Simulation summary

crystal; symmetry; system; functional; remark; result
As2 K1 Mg2 Na1; No. 99; -; PBEsol; -; effective mass of electrons 0.12 m_e
Au1 V1; No. 123; -; PBEsol+SOC; -; near-Fermi-level density of states (DOS, window half-width ≈ 0.4 eV) 1.226 states/eV per atom
Cs1 Mg2 Rb1 Sb2; No. 99; -; r²SCAN; -; V/N 35.6 Å3/atom
Ca1 Pt3 Y2; No. 123; using the CaSc2Pt3 cell parameters; HSE12s+SOC; -; calculated bandgap energy 0.00 eV
K1 Na2 Rb1 Te4 Zr1; No. 3; -; HSE06; -; calculated bandgap energy 2.61 eV
Al2 Cs2 P2 S1; No. 12; -; B1WC; -; calculated direct band gap 2.923 eV
F4 Ge1 In2; No. 139; -; HSEsol+SOC; -; calculated direct band gap 2.556 eV
Al4 In1 Sb5; No. 44; (001)-plane biaxial strain: +3%; PBEsol; doubtful; "mean electronic dielectric constant ε_∞ 13.44; isotropically averaged refractive index n(λ → ∞) 3.666"
Hg3 S2 Te1; No. 156; -; r²SCAN; -; lowest zone-centre optic mode frequency (negative when imaginary) 14.33 cm^-1
Ba1 F6 Pb1; No. 148; +6.75% shear deformation between [1-100] and [0001]; r²SCAN; -; "⟨d_NN⟩ 2.166 Å; min. Ba–1NN distance 2.786 Å; distance from Ba to its farthest first-shell neighbor 2.969 Å"
YScHf2Ag2; P-1; -; MS-PBEl; doubtful: it includes the strain energy of another functional's geometry; formation energy per atom -0.16 eV per atom
As1 Mo2 P1; No. 31; -; PBEsol; -; Debye temperature from elastic constants 484.8 K
Ag1 Cd1 Cu1 Si1 Te4; No. 82; -; HISS; -; calculated bandgap energy 1.50 eV
Ag1 In2 Li1 Se4; No. 82; -; SOGGA; -; calculated bandgap energy 0.79 eV
BaSrAg2Sb2; P-3m1; -; PET-OMAD-S (machine-learned potential); -; lowest zone-centre optic mode frequency (negative when imaginary) 44.46 cm^-1
Fe2 Mo1 Ni1; No. 123; at p = 2.5 GPa; PBEsol; -; magnetization M 0.41 μ_B/atom
Cs2 Ir3 Rb1 S6; No. 8; -; HSE06; -; "highest zone-center phonon frequency of the computed cell 373.0 cm^-1; alloy formation enthalpy from the R3m parent compounds CsIrS2 and RbIrS2 3.061 meV/atom"
S3 Se3 Sn1 W2; No. 8; (001)-plane biaxial strain: -1.6%; rVV10; -; V/N 21.6 Å3/atom
Bi1 Nb1 O4; No. 13; -; PBEsol; -; "directional harmonic mean hole mass ⟨1/m_h*⟩⁻¹ 0.887 m_e; VRH shear modulus G 55.54 GPa; Young's modulus E in the Hill approximation 146.6 GPa; Voigt-Reuss-Hill Poisson ratio ν_VRH 0.320; v_L (polycrystal) 5.202 km/s"
C1 Hf4 N3; No. 123; -; PBEsol; -; "near-Fermi-level density of states (DOS, window half-width ≈ 0.2 eV) 0.266 states/eV per atom; VRH shear modulus G 180.9 GPa; Young's modulus E in the Hill approximation 445.1 GPa; elastic stiffness c11 507.7 GPa; elastic stiffness c12 204.2 GPa; elastic stiffness c13 110.3 GPa"
Ba1 O6 Sr5; No. 189; -; PBEsol; -; V/N 17.1 Å3/atom
Mg1 Ni1 O2; No. 47; -1.5% uniaxial deformation along [001]; PBEsol+DMFT; -; "maximum PM-phase persistent d-shell moment 1.876 Bohr magnetons; largest unscreened (instantaneous) d-shell local moment 1.906 Bohr magnetons"
Mo1 N2 W1; No. 187; using the ZrWN2 cell parameters; optB88-vdW; -; "near-Fermi-level density of states (DOS, window half-width ≈ 0.2 eV) 0.802 states/eV per atom; Fermi velocity averaged over the Fermi surface 4.035 10⁵ m/s"
Ca3 Se1 Si3; No. 65; -; SevenNet-l3i5 (machine-learned potential); -; formation energy per atom -0.39 eV per atom
Zr2TiPt3GeSi2; Imm2; -; HSE06; -; "highest zone-center phonon frequency of the computed cell 345.1 cm^-1; alloy formation enthalpy from the Imm2 parent compounds Ti3Pt3GeSi2 and Zr3Pt3GeSi2 8.911 meV/atom"
CdSnF6; Fm-3m; at 16 GPa; r²SCAN; without LO-TO splitting; top zone-centre optical mode 788 cm^-1
Hf3Zn2Ga; P-3m1; -; AM05; -; near-Fermi-level density of states (DOS, window half-width ≈ 0.2 eV) 0.655 states/eV per atom
Ca1 Ir1 Sn3; No. 107; -; rev-vdW-DF2; doubtful: it includes the strain energy of another functional's geometry; formation energy per atom -0.23 eV per atom
Hf1 S4 V1; No. 187; -; rVV10; -; "near-Fermi-level density of states (DOS, window half-width ≈ 0.2 eV) 0.359 states/eV per atom; spin polarization P close to the Fermi level -41.76 %; VRH shear modulus G 19.93 GPa; Young's modulus E in the Hill approximation 51.87 GPa; elastic stiffness c11 143.3 GPa; elastic stiffness c12 50.07 GPa"
Fe3Si4; I4/mmm; -; PBEsol+DMFT; -; calculated bandgap energy 0.00 eV
YAlCl6; C2; -; r²SCAN+D3(BJ)-ATM+SOC; -; effective mass of electrons 1.30 m_e
CeIrGa3; Fmm2; -; LDA; -; near-Fermi-level density of states (DOS, window half-width ≈ 0.4 eV) 1.612 states/eV per atom